Computed values

formula, case, functional, density of states within about 0.4 eV of the Fermi energy [states/eV per atom]
211 MAX phase V2AlC, "substitutional Bi impurity at the vanadium site, substitution level 1/16", r2SCAN, 0.578